{"compound": "clean (110) surface of tungsten", "system": "Mo(CO)6 adsorbed on a full inhibitor layer of trimethoxy(propyl)silane (bound by Si(nPr)(OMe)3 → SiC5H13O2* + CH2O* + ½ H2; 2.0 per nm²), less one molecule per cell,, 1.48 nm² surface unit cell", "method": "optB88-vdW//r2SCAN+rVV10", "remark": "not checked against measurements; the reference layer relaxed to a lower form", "molecular adsorption energy (negative if bound) [eV]": -0.90}
{"compound": "clean (111) surface of copper", "system": "tetrakis(dimethylamido)hafnium adsorbed on a full inhibitor layer of thiophene (bound by thiophene → C4H3S* + ½ H2; 4.7 per nm²), less one molecule per cell,, 1.48 nm² surface unit cell", "method": "r2SCAN+rVV10", "remark": "not checked against measurements", "molecular adsorption energy (negative if bound) [eV]": -0.86}